Formula; Space group; Method; Result
Cr2MnAuN; No. 25; r2SCAN; "number of electrons in occupied 3d states per Cr atom 4.9; centroid of the occupied Cr 3d PDOS (EF = 0) -2.28 eV; number of electrons in occupied 3d states per Mn atom 5.4; centroid of the occupied Mn 3d PDOS (EF = 0) -3.39 eV; number of electrons in occupied 5d states per Au atom 9.6; centroid of the occupied Au 5d PDOS (EF = 0) -5.25 eV"
sodium heptafluoroniobate(V); No. 15; r2SCAN; "number of electrons in occupied 4d states per Nb atom 2.1; band center ε_4d − E_VBM of occupied Nb states -3.42 eV; number of electrons in occupied 2p states per F atom 5.6; band center ε_2p − E_VBM of occupied F states -1.60 eV"
KSrCuBr4; No. 11; r2SCAN+rVV10; "number of electrons in occupied 3p states per K atom 6.0; band center ε_3p − E_VBM of occupied K states -13.82 eV; number of electrons in occupied 3d states per Cu atom 9.9; band center ε_3d − E_VBM of occupied Cu states -0.75 eV; number of electrons in occupied 4p states per Br atom 5.7; band center ε_4p − E_VBM of occupied Br states -3.26 eV"
SrY5In3; P63/mcm; r2SCAN; "number of electrons in occupied 4d states per Y atom 2.0; centroid of the occupied Y 4d PDOS (EF = 0) -1.37 eV; number of electrons in occupied 5s states per In atom 1.2; centroid of the occupied In 5s PDOS (EF = 0) -5.60 eV; number of electrons in occupied 5p states per In atom 2.8; centroid of the occupied In 5p PDOS (EF = 0) -1.55 eV"
ErNiGa2; No. 63; r2SCAN; "number of electrons in occupied 4p states per Ga atom 2.3; centroid of the occupied Ga 4p PDOS (EF = 0) -3.03 eV"
Sr6YGa(BO3)6; R-3; r2SCAN; "number of electrons in occupied 2p states per B atom 1.0; band center ε_2p − E_VBM of occupied B states -4.01 eV; number of electrons in occupied 2p states per O atom 5.0; band center ε_2p − E_VBM of occupied O states -2.31 eV"
Ti2Ta4Nb5; P-1; r2SCAN; "number of electrons in occupied 3d states per Ti atom 2.8; centroid of the occupied Ti 3d PDOS (EF = 0) -1.25 eV; number of electrons in occupied 5d states per Ta atom 4.0; centroid of the occupied Ta 5d PDOS (EF = 0) -1.67 eV; number of electrons in occupied 4d states per Nb atom 4.3; centroid of the occupied Nb 4d PDOS (EF = 0) -1.65 eV"
TaNi2; I4/mmm; r2SCAN; "number of electrons in occupied 5d states per Ta atom 4.1; centroid of the occupied Ta 5d PDOS (EF = 0) -3.21 eV; number of electrons in occupied 3d states per Ni atom 8.8; centroid of the occupied Ni 3d PDOS (EF = 0) -2.27 eV"
ZnFeVO4; C2/m; r2SCAN+U; "number of electrons in occupied 2p states per O atom 5.2; band center ε_2p − E_VBM of occupied O states -4.52 eV"
Na4AgTeO6; No. 15; r2SCAN; "number of electrons in occupied 4d states per Ag atom 9.5; band center ε_4d − E_VBM of occupied Ag states -3.56 eV; number of electrons in occupied 5s states per Te atom 0.7; band center ε_5s − E_VBM of occupied Te states -9.66 eV; number of electrons in occupied 5p states per Te atom 1.3; band center ε_5p − E_VBM of occupied Te states -5.65 eV"
MgMnPdAu; No. 216; r2SCAN; "number of electrons in occupied 3d states per Mn atom 5.4; centroid of the occupied Mn 3d PDOS (EF = 0) -3.50 eV; number of electrons in occupied 4d states per Pd atom 9.6; centroid of the occupied Pd 4d PDOS (EF = 0) -3.09 eV; number of electrons in occupied 5d states per Au atom 9.7; centroid of the occupied Au 5d PDOS (EF = 0) -5.29 eV"
ScRuCuGa; No. 216; r2SCAN; "number of electrons in occupied 4s states per Ga atom 1.2; centroid of the occupied Ga 4s PDOS (EF = 0) -7.32 eV; number of electrons in occupied 4p states per Ga atom 2.5; centroid of the occupied Ga 4p PDOS (EF = 0) -3.42 eV"